Y<sub>2</sub>BiO<sub>2</sub> (I4/mmm, no. 139), zirconium dopant on an yttrium site, 1 in 10 by HSE06 hybrid DFT (remark: doubtful: it includes the strain energy of another functional's geometry) -> substitution energy E<sub>sub</sub> 1.1 eV
Zr<sub>5</sub>TaSb<sub>2</sub> (C2/c, no. 15), arsenic dopant on an antimony site, 1 in 8 by r2SCAN meta-GGA -> substitution energy E<sub>sub</sub> -0.4 eV
LaAgOSe (P4/nmm, no. 129), cadmium dopant on a silver site, 1 in 8 by BEEF-vdW -> substitution energy E<sub>sub</sub> 0.7 eV
Y<sub>6</sub>NiSn<sub>2</sub> (P-62m, no. 189), lead dopant on a tin site, 1 in 6 by DFT-LDA (remark: doubtful: it includes the strain energy of another functional's geometry) -> substitution energy E<sub>sub</sub> 0.4 eV
D022 tantalum trialuminide, rhenium dopant on a tantalum site, 1 in 9 by PET-OMAD-S (machine-learned potential) -> substitution energy E<sub>sub</sub> 0.8 eV
MgAl<sub>2</sub>O<sub>4</sub> (magnesium aluminate) (I4<sub>1</sub>/amd, no. 141), antimony dopant on an aluminum site, 1 in 8 by DFT (PBEsol) -> substitution energy E<sub>sub</sub> 7.0 eV
Zr<sub>3</sub>Nb<sub>2</sub>Ge<sub>3</sub> (P6<sub>3</sub>/mcm, no. 193), tin dopant on a germanium site, 1 in 12 by HSE06 hybrid DFT -> substitution energy E<sub>sub</sub> 1.1 eV
Cu<sub>3</sub>Sn (P6<sub>3</sub>/mmc, no. 194), yttrium dopant on a tin site, 1 in 6 by HSE06 hybrid DFT (remark: doubtful: it includes the strain energy of another functional's geometry) -> substitution energy E<sub>sub</sub> 0.0 eV
ordered Ta<sub>0.75</sub>Nb<sub>1.25</sub>C (P3m1, no. 156), scandium dopant on a tantalum site (site 1 of 3), 1 in 12 by HSE06 hybrid DFT (remark: doubtful: it includes the strain energy of another functional's geometry) -> substitution energy E<sub>sub</sub> 0.7 eV
Ni<sub>2</sub>AuGa (P4/mmm, no. 123), germanium dopant on a gallium site, 1 in 8 by PET-OMat-S (machine-learned potential) -> substitution energy E<sub>sub</sub> 0.5 eV
chalcopyrite zinc silicon arsenide, gold dopant on a zinc site, 1 in 16 by PET-MAD-S 1.6 (machine-learned potential) -> substitution energy E<sub>sub</sub> 1.3 eV
W3O8 (P2/c), Ta substituting for W (site 1 of 2), 1 in 12 by DFT (PBEsol) -> substitution energy E<sub>sub</sub> -2.7 eV
ScPdNiGa (F-43m, no. 216), hafnium dopant on a scandium site, 1 in 8 by r²SCAN+SOC -> substitution energy E<sub>sub</sub> 0.3 eV
V<sub>3</sub>Si (trivanadium silicide) (C2, no. 5), gallium dopant on a silicon site, 1 in 8 by MACE-MPA-0 (machine-learned potential) -> substitution energy E<sub>sub</sub> 1.3 eV
BaEu<sub>2</sub>NiO<sub>5</sub> (Immm, no. 71), rubidium dopant on a barium site, 1 in 4 by r2SCAN meta-GGA (remark: doubtful: it includes the strain energy of another functional's geometry) -> substitution energy E<sub>sub</sub> 3.0 eV
Ba<sub>3</sub>SiO<sub>5</sub> (tribarium silicate) (I4/mcm, no. 140), titanium dopant on a barium site (8-fold site), 1 in 12 by SevenNet-l3i5 (machine-learned potential) -> substitution energy E<sub>sub</sub> 1.4 eV
MgLaZn2In (I-4m2), Ge substituting for In, 1 in 5 by r²SCAN+SOC -> substitution energy E<sub>sub</sub> 0.0 eV
Nb<sub>6</sub>PtAl (Pm-3, no. 200), germanium dopant on an aluminum site, 1 in 4 by MACE-MPA-0 (machine-learned potential) -> substitution energy E<sub>sub</sub> -0.1 eV
PtSSe (R-3m, no. 166), rhodium dopant on a platinum site, 1 in 8 by DFT (PBEsol) (remark: doubtful: it includes the strain energy of another functional's geometry) -> substitution energy E<sub>sub</sub> -0.2 eV
TiP<sub>2</sub>O<sub>6</sub>F<sub>2</sub> (P-3, no. 147), antimony dopant on a phosphorus site, 1 in 6 by r²SCAN+D3(BJ) -> substitution energy E<sub>sub</sub> 4.8 eV
Hf<sub>5</sub>TiC<sub>6</sub> (P4/mmm, no. 123), yttrium dopant on a hafnium site (site 3 of 3), 1 in 20 by r2SCAN meta-GGA -> substitution energy E<sub>sub</sub> 2.4 eV
TaSn2S2Se4 (P3m1), N substituting for S (next to 3 Ta), 1 in 8 by HSE06+D3(BJ) -> substitution energy E<sub>sub</sub> 0.9 eV
GaAl3N2Sb2 (Cmm2), Ge substituting for Sb, 1 in 8 by HSE06 hybrid DFT -> substitution energy E<sub>sub</sub> 0.4 eV
BC8 silicon, lead on a lattice site, 1 in 64 by DFT (PBEsol) -> substitution energy E<sub>sub</sub> 1.2 eV